Computed values

Crystal & Space group & Functional & Result \\
\hline
WPd7 & I4/mmm & r²SCAN & electric field gradient (EFG) Vzz at tungsten nuclei -3.84 ×10²¹ V/m²; asymmetry parameter of the electric field gradient at W 0.00 \\
MgTiNi₂Bi₂ & I4̄2d & r²SCAN & electric field gradient (EFG) Vzz at bismuth nuclei -9.17 ×10²¹ V/m²; asymmetry parameter of the electric field gradient at Bi 0.63; absolute value of the nuclear quadrupole coupling constant of bismuth 93.6 MHz; Bi NQR frequency ν_NQR (highest line) 15.1 MHz \\